| formula | system | functional | remark | result |
|---|---|---|---|---|
| dissociation of aqueous [WOF(OH)2(H2O)2] into [WOF(OH)3]⁻, H⁺ and H2O | - | r2SCAN-D4/SMD//B3LYP-D4 with no outer waters and a literature proton hydration energy | the same calculation in ωB97M-V/SMD missed its lab check; the method's mean absolute error on like measurements is 4.0 log units | acid dissociation constant (pKa) at 25 °C 1.0 |
| the aqueous equilibrium [Ag(C2O4)(H2O)2]⁻ ⇌ [Ag(C2O4)(OH)]²⁻ + H2O + H⁺ | ligand, in any protonation state: oxalate | ωB97M-V/SMD//B3LYP-D4 with no outer waters and a literature proton hydration energy | this method missed its lab check; the method's mean absolute error on like measurements is 4.1 log units | acid dissociation constant (pKa) at 25 °C 11.8; standard-state reaction Gibbs free energy (25 °C) 67.3 kJ/mol |